Simulation summary

Calculations on a Ge_As center (4-fold site) in SrNiAs2 (C2/c, monoclinic) (site fraction 1/16) with DFT (r2SCAN) yield a N(E) within ~0.4 eV of E_F of 0.400 states/eV per atom.
Calculations on MoWNi4Si6 (Pm, monoclinic) with DFT (PBEsol) yield a N(E) within ~0.4 eV of E_F of 0.254 states/eV per atom and a mixing energy relative to MoNi2Si3 and WNi2Si3 in the Pmc21 structure of -0.147 meV/atom.
Calculations on a Se_S center (next to 1 Cd and 3 Mo) in Chevrel phase Mo6CdS8 (site fraction 1/16) with GFN1-xTB (tight binding) yield a N(E) within ~0.4 eV of E_F of 0.801 states/eV per atom.
Calculations on YRu4Sn6 (I-42m, tetragonal) with r2SCAN+SOC yield a N(E) within ~0.4 eV of E_F of 0.551 states/eV per atom.
With DFT (PBEsol), we obtain for a neutral Va_F center in LiSrZnF6 (P312, trigonal) (supercell size: 27 atoms) a N(E) within ~0.4 eV of E_F of 0.564 states/eV per atom.
With hybrid DFT (HSE06), we obtain for Li substituting for Mg in MgSc2Au4Al (R-3m) (1 in 4) a N(E) within ~0.4 eV of E_F of 0.369 states/eV per atom.
Calculations on a neutral Va_La center in CaMgLaAg (P4mm, tetragonal) (supercell size: 32 atoms) with hybrid DFT (HSE06) yield a N(E) within ~0.4 eV of E_F of 0.657 states/eV per atom.
With DFT (PBEsol), we obtain for the neutral vanadium self-interstitial in Ti6VMoC4 (R3m, rhombohedral) (supercell size: 24 atoms) a N(E) within ~0.4 eV of E_F of 0.665 states/eV per atom.
Calculations on a Pt_Ni center in Y2NiZn (Fm-3m, cubic) (site fraction 1/8) with hybrid DFT (HSE06) yield a N(E) within ~0.4 eV of E_F of 0.535 states/eV per atom.
Calculations on a Bi_Te center in 1T-NbTe2 (Bi doping level: 25%) with HSE06+D3(BJ) yield a N(E) within ~0.4 eV of E_F of 0.556 states/eV per atom.
Calculations on a neutral Va_Co center (site 1 of 5) in Co7Ni5 (Pmm2, orthorhombic) (supercell size: 36 atoms) with hybrid DFT (HSE06) (remark: doubtful: the cells may be in different spin or electronic states, so their differences needn't come from the stated change) yield a N(E) within ~0.4 eV of E_F of 0.296 states/eV per atom, a spin polarization around the Fermi energy of -26.57 %, a M_tot per cell of 51.2 μB and a largest single-site spin moment (m_max) of 2.103 μB.
With r2SCAN+SOC, we obtain for Cl substituting for P (6-fold site) in LaCo5P3 (Cmcm) (1 in 12) a N(E) within ~0.4 eV of E_F of 0.654 states/eV per atom.